Simulation summary

Q: What does PBEsol give for the (11-20) surface of Ba2AuCuAs2 (P-6m2) (11.0 Å film)?
A: The γ_surf is 0.7 J/m2.

Q: What does PET-OMAD-S (machine-learned potential) give for trigonal Ta2NbC3(10-10) (P-3m1) (10.9 Å slab)?
A: The γ_surf is 3.6 J/m2.

Q: What does LDA give for hexagonal Mn2AsSb(11-20) (P-6m2) (7.5 Å slab) (remark: doubtful: it includes the strain energy of another functional's geometry)?
A: The γ_surf is 1.1 J/m2.

Q: What does PBEsol give for orthorhombic In5PAsSb3(010) (Imm2) (6.7 Å slab)?
A: The γ_surf is 0.5 J/m2.